{"compound": "interstitial hydrogen in amorphous indium gallium magnesium oxide (In:Ga:Mg = 1:1:1)", "system": "model 4 (154 atoms/cell)", "method": "r²SCAN + transition-state theory", "remark": "a learned potential made the glass; the activation energy is too high, to judge by measurements on In-Ga-Zn oxides", "effective activation energy of defect diffusion, charge state +1, 100 to 400 °C [eV]": 1.41, "log D_0 (base 10, D_0 in cm²/s) from the Arrhenius relation D = D_0 exp(-E_a/kT), q = +1, 100 to 400 °C": -0.6}
{"compound": "amorphous phase of In-Ga-Zn-O with 3:1:2 cation stoichiometry", "system": "O atom (of those within 4 Å) whose 1s level changes most at an O vacancy (charge 0)", "method": "r²SCAN with half a core hole", "remark": "such values missed their lab check; a learned potential made the glass; some sites may ionize in a larger cell; some sites include a lasting rearrangement of the glass", "centre of gravity of the oxygen K-edge absorption spectrum over 528–548 eV, with 1 eV broadening and calibration to the measured peak of ZnO, averaged across 24 sites [eV]": 538.60, "normalized first moment of the O K-edge XAS over 528–548 eV (1 eV broadening, energy axis aligned to the experimental ZnO peak, lowest of 24 sites) [eV]": 538.14, "centre of gravity of the oxygen K-edge X-ray absorption from 528 to 548 eV, with 1 eV broadening and the energy scale set by the measured ZnO peak, largest of 24 site values [eV]": 539.25, "1σ(E_centroid) for O K-edge XAS over 24 sites [eV]": 0.27, "normalized first moment of the O K-edge XAS (528 to 548 eV, 1 eV broadening, aligned to the measured ZnO peak), averaged across the 5 sites with bonds to 3 In and 1 Zn [eV]": 538.49, "O K-edge XAS centroid (528–548 eV, 1 eV broadening, calibrated to the measured ZnO peak, averaged over the 5 O sites bonded to 1 In, 1 Ga and 2 Zn) [eV]": 538.70}
{"compound": "the second transition state in the aqueous cleavage of the Si-Si bond of SiH(OSiH3)2-SiH3 (a cluster model of silicon's native oxide) by water (helped by NH3)", "system": "3 further explicit waters, etchant at 1 mol/L, associative path; at this point: Si-Si breaks", "method": "ωB97M-V/SMD//B3LYP-D4", "Wiberg bond index (WBI) for the Si-Si bond to the departing group": 0.33, "intrinsic atomic orbital (IAO) charge on the Si center [e]": 1.53, "IAO partial charge of the leaving silicon atom [e]": -0.19}
{"compound": "ordered In0.25Al0.75As", "space_group": "P-43m", "system": "In-site Ge (GeIn), chemically ordered alloy", "method": "DD-RSH-CAM", "remark": "not converged with the cell's size; a lower state may be missing; a charge may not be stable; this method missed its lab check on levels", "zero-phonon line energy E_ZPL for capture of a hole by the defect with charge 0 [eV]": 1.92, "lattice relaxation energy for hole capture by the 0 charge state [eV]": 0.18, "average phonon energy for hole capture in charge state 0 [meV]": 32, "lower bound on the Huang–Rhys factor S for hole capture in charge state 0": 5.7, "classical barrier for nonradiative hole capture in charge state 0 [eV]": 4.08, "luminescence band maximum for radiative capture of a hole by the defect with charge 0 [eV]": 1.74}